Calculated properties

Ca3Pd2Au (space group Cmmm) | DFT (r2SCAN) | mean Ca Bader volume 13.6 Å3 | mean Pd Bader volume 30.2 Å3 | mean Au Bader volume 32.0 Å3
Ca₅Cr₃O₁₂ (space group Pnma, no. 62) | r2SCAN+U | mean Ca Bader volume 12.1 Å3 | mean Cr Bader volume 7.9 Å3 | mean O Bader volume 15.9 Å3
La₂GeSe (space group Pmmn, no. 59) | r2SCAN+rVV10 | mean La Bader volume 23.8 Å3 | mean Ge Bader volume 36.7 Å3 | mean Se Bader volume 34.3 Å3
C₆H₆NBr (space group P2₁/m, no. 11) | r2SCAN+rVV10 | mean C Bader volume 10.0 Å3 | mean H Bader volume 6.7 Å3 | mean N Bader volume 14.6 Å3 | mean Br Bader volume 37.1 Å3